Calculated properties

With r²SCAN+rVV10 shifted to the HSE06 gap, we obtain for tetragonal caesium tetraphenylborate (C24H20BCs) (space group No. 121) a refractive index extrapolated to infinite wavelength of 1.75, an optical dielectric constant of 3.05, a real refractive index (589 nm) of 1.79, a long-wavelength refractive-index anisotropy of 0.077, a birefringence at 589 nm of 0.087 and a reciprocal dispersive power of 23.
Calculations on MnBr2F8 (space group P-1) with r²SCAN+rVV10 shifted to the HSE06 gap yield a refractive index extrapolated to infinite wavelength of 2.03, an optical dielectric constant of 4.12, a real refractive index (589 nm) of 2.23, a long-wavelength refractive-index anisotropy of 0.827, a birefringence at 589 nm of 1.186 and an absorption threshold for vertical transitions at α = 1 μm⁻¹ of 2.74 eV.
With r²SCAN+rVV10 shifted to the HSE06 gap, we obtain for C14H10N4O6Zn (space group P-1) a refractive index extrapolated to infinite wavelength of 1.75, an optical dielectric constant of 3.05, a real refractive index (589 nm) of 1.79, a long-wavelength refractive-index anisotropy of 0.524, a birefringence at 589 nm of 0.581 and a reciprocal dispersive power of 25.
Calculations on trigonal ordered Ba0.5Ca0.5Ga2O4 (space group No. 162) with r²SCAN shifted to the HSE06 gap yield a refractive index extrapolated to infinite wavelength of 1.79, an optical dielectric constant of 3.19, a real refractive index (589 nm) of 1.81, a long-wavelength refractive-index anisotropy of 0.020, a birefringence at 589 nm of 0.022 and a reciprocal dispersive power of 42.
Calculations on monoclinic LiAcTeO5 (space group No. 15) with r²SCAN shifted to the HSE06 gap yield a refractive index extrapolated to infinite wavelength of 1.87, an optical dielectric constant of 3.48, a real refractive index (589 nm) of 1.89, a long-wavelength refractive-index anisotropy of 0.055, a birefringence at 589 nm of 0.057 and a reciprocal dispersive power of 46.
Experiment gives CaZrO3 (orthorhombic perovskite, Pnma) a refractive index of 2.05 (at 589 nm, least principal value). With r²SCAN shifted to the HSE06 gap, we obtain for CaZrO3 (space group Pbam) a refractive index extrapolated to infinite wavelength of 1.98, an optical dielectric constant of 3.94, a real refractive index (589 nm) of 2.02, a long-wavelength refractive-index anisotropy of 0.017, a birefringence at 589 nm of 0.017 and a reciprocal dispersive power of 38.
With r²SCAN+rVV10 shifted to the HSE06 gap, we obtain for cubic Na6BaI8 (space group No. 225) a refractive index extrapolated to infinite wavelength of 1.87, an optical dielectric constant of 3.50, a real refractive index (589 nm) of 1.93, a reciprocal dispersive power of 24, an absorption threshold for vertical transitions at α = 1 μm⁻¹ of 4.66 eV and a theoretical absorption onset relative to the band gap of 0.02 eV.
With r²SCAN shifted to the HSE06 gap, we obtain for tetragonal AcZnPa2N5 (space group No. 140) a refractive index extrapolated to infinite wavelength of 3.04, an optical dielectric constant of 9.24, a real refractive index (589 nm) of 3.47, a long-wavelength refractive-index anisotropy of 0.200, a birefringence at 589 nm of 0.279 and an absorption threshold for vertical transitions at α = 1 μm⁻¹ of 1.89 eV.